* (0001) face of beta-Si3N4 bearing 6.0 NH2 and 6.0 NH species per square nanometre, Si atom (in Cl4Si2; bonded to 3 Cl and Si) of the adsorbed product of the step N-Si(SiCl3)Cl2* + H → N-Si(SiCl3)Cl* + HCl (earlier: Si2Cl6 binds at N-H and loses Cl as HCl; SiCl3 = trichlorosilyl), coverage 0.67 per nm²: r2SCAN on r2SCAN+rVV10 geometries (remark: the product may have lower forms) Q_Bader of Si (ground state) 1.94 e, Si Bader charge (core-hole state, incl. hole charge) 1.34 e, number of electrons gained by the adsorbate on core-hole formation from Bader analysis, which overestimates the charge transfer 0.25
* 4H-silicon carbide (P63mc), Be_Si-Ge_Si associate, 4H polytype, charge -1, spin 1/2, on the hexagonal site of Si and the hexagonal site of Si, about C1 symmetry, nucleus: C with 4 Si at 1.88 to 1.90 Å, 2.97 Å from the atom with the most spin, mean of 2 alike: HSE06 hybrid DFT A(¹³C) principal value (smallest in magnitude) 6.17 MHz, intermediate-magnitude principal value of the ¹³C hyperfine tensor 6.46 MHz, principal ¹³C hyperfine coupling constant of largest magnitude 18.6 MHz, core contribution to A_iso(¹³C) -4.29 MHz
* Si•(O₂Si) dangling bond near the Si(110)/SiO2 boundary, 1.4 Å into the amorphous SiO2 from interface 1, total charge 0, reaction: Si-H + NH3 → Si-NH2 + H2: r2SCAN meta-GGA (remark: one path at one site in one model; an end point may not be fully relaxed; more than one step, with one saddle converged; the path dips below its start; not checked against measurements) forward activation energy 0.84 eV
* hydroxylated monoclinic HfO2(-111) surface (2.3 terminal OH/nm², 2.3 bridging OH/nm²), C atom (in C6H16HfN2; bonded to 3 H and N; C-N 1.47 Å) of the adsorbed product of the step O-H* + O-Hf(NEtMe)3* → (O)2Hf(NEtMe)2* + HNEtMe (earlier: Hf(NEtMe)4 binds at O-H and loses NEtMe as HNEtMe), coverage 0.76 per nm²: PBEsol ΔSCF on r2SCAN+rVV10 geometries (remark: not checked against measurements; the product may have lower forms) C 1s core-level shift (CLS) vs. C bonded to 3 H and N in gas-phase TEMAH, averaged over 4 such atoms -1.03 eV
* Si3H8* → SiH3SiH2SiH2* + H* on Co/Si-terminated CoSi(100) with 1.9 (EtCp) per nm² already adsorbed, 1.56 nm² cell: harmonic transition-state theory on optB88-vdW//rev-vdW-DF2 (remark: the same calculation in rev-vdW-DF2 missed its lab check on clean surfaces' barriers; the barrier may be too low, as DFT didn't follow the whole path) lg(k_rev/s⁻¹) at 300 °C, site-normalised, unit coverages 5.1, common logarithm of the reaction probability per surface collision from the gas phase at 300 °C, layer blocking not included 0.0
* tetragonal niobium trialuminide (I4/mmm), vacancy-mediated scandium diffusion, on Al's site, paired with a vacancy of Al: optB86b-vdW on r2SCAN geometries (remark: the same calculation in r2SCAN missed its lab check) Q at fixed vacancy concentration 1.15 eV
* otherwise clean AlN(11-20), reaction C2H5* + H* → C2H6(g) (recombinative desorption) at two bonded surface atoms (Al-C2H5 and N-H), 1.07 nm² cell: rev-vdW-DF2//r2SCAN+rVV10 (remark: r2SCAN+rVV10 missed its lab check on barriers) Ea 1.51 eV
* NH-precovered Ru(0001) (5.7 NH per nm²) with adsorbed Ru(PF3)5, 1.59 nm² cell: optB88-vdW//rev-vdW-DF2 (remark: the same calculation in rev-vdW-DF2 missed its lab check on clean surfaces) binding energy to the surface (negative if bound) -0.84 eV, ΔΔE_ads vs. clean surface (positive = weaker binding) -0.10 eV
* rutile (titanium dioxide), Fe_Ti, in the growth that favours it most, with chemical potentials relative to the elements of -2.59 eV for Fe and -7.76 eV for Ti: r2SCAN with HSE06 band edges (remark: a lower state may be missing; the defect may not keep this charge in a larger cell; not checked against measurements) defect formation energy of the +4 charge state for EF at the valence band edge 0.26 eV
* SiH3CH3 adsorbed on Si-terminated NiSi2(111) precovered with 15.6 Ni per nm², 1.15 nm² cell: optB88-vdW//rev-vdW-DF2 (remark: the same calculation in rev-vdW-DF2 missed its lab check on clean surfaces) binding energy to the surface (negative if bound) -1.39 eV
* In-Ga-Zn oxide (amorphous, 3:2:1 metal atomic ratio), O atom (bonded to 2 In, 1 Ga and 1 Zn; 3.47 Å from the defect) at an O vacancy holding one H (charge -1; as H on metal; the missing O was bonded to 2 In, 1 Ga and 1 Zn; nearest metals Ga at 1.9 Å, Zn at 2.1 Å, In at 2.2 Å, In at 2.4 Å and In at 3.6 Å): r2SCAN meta-GGA (remark: such values missed their lab check; a learned potential made the glass; it may ionize in a larger cell; metals trap two of the electrons, and in HSE06 such forms are almost never as stable as charge +1) ¹⁷O NMR quadrupolar coupling parameter C_Q 2.39 MHz, η (EFG) 0.33
* (101)-oriented α-cristobalite SiO2 with a single-silanol surface concentration of 4.9 × 10¹⁴ cm⁻², surface O atom (bonded to H and Si, and to Mn of the adsorbate; level with the adsorbate-free surface's top heavy atom) beside the adsorbed product of the step O-H* + Mn(EtCp)2 → O-Mn(EtCp)* + EtCpH, coverage 0.61 per nm²: HSE06 ΔSCF on r2SCAN+rVV10 geometries (remark: its lab check passed, but had no case like this; the product may have lower forms) EB(O 1s) (adsorbate-free surface E_vac = 0, calibrated to one experimental line) 539.16 eV, O 1s binding energy shift relative to the substrate peak 1.20 eV
* non-crystalline In-Ga oxide of metal composition In:Ga = 1:1, O atom (bonded to 3 In and 1 Ga; 3.28 Å from the defect) at an O vacancy (charge +2; the missing O was bonded to 3 In and 1 Ga; nearest metals In at 2.4 Å, In at 2.4 Å, Ga at 2.5 Å, In at 2.6 Å and Ga at 3.1 Å): r2SCAN meta-GGA (remark: not checked against measurements; a learned potential made the glass; includes a lasting rearrangement of the glass; without the cell's charged background, about 0.2 eV higher per unit of positive charge; with the core hole its sign may differ) initial-state O 1s core-level shift (CLS) from the mean O binding energy in the defect-free film 0.23 eV, initial-state contribution to the O 1s binding energy shift, referenced to the same atom with no defect present -0.02 eV
* Ir(111), with a quarter layer of O in fcc hollows (2×2), C atom (bonded to O and Co; one of 4 alike) of intact adsorbed dicobalt hexacarbonyl tert-butylacetylene, coverage 0.98 per nm²: r2SCAN ΔSCF on r2SCAN+rVV10 geometries (remark: not checked against measurements; at best metastable, as a reacted form is lower; a charge-transfer final state, so the main line may lie higher) core-level C 1s binding-energy shift (relative to C bonded to O and Co in gaseous CCTBA, a mean over 6 such atoms, after adding the adsorbate-free surface's work function) -1.08 eV, final-state (screening) part of the C 1s shift (relative to C bonded to O and Co in gaseous CCTBA, a mean over 6 such atoms, after adding the adsorbate-free surface's work function) -2.10 eV
* Sb solute at the Σ5(210)[001] STGB in bcc Mo, one solute atom per 0.89 nm²: RPBE (remark: only its sign in r2SCAN was checked against measurements) free-surface minus interface segregation energy per solute atom (Rice-Wang, negative = embrittling), with the most stable site on either fracture surface -2.70 eV
* In-Ga-Zn oxide (amorphous, 3:1:1 metal atomic ratio), O atom (neighbours Ga at 1.92 Å (which has 5 O), In at 2.08 Å (4 O), Zn at 2.09 Å (5 O), In at 2.22 Å (6 O)), defect-free, quenched sample 8, 1 eV broadening, energy scale calibrated to ZnO's measured peak: LAK with a full core hole on r2SCAN geometries (remark: not checked against measurements; a learned potential made the glass) cross section at the 1st of 3 maxima in the O K-edge NEXAFS spectrum 1.17 Mb, X-ray absorption cross-section σ at the 2nd of 3 O K-edge peaks 0.94 Mb, peak absorption cross section σ_peak at the oxygen K edge (3rd peak out of 3) 0.50 Mb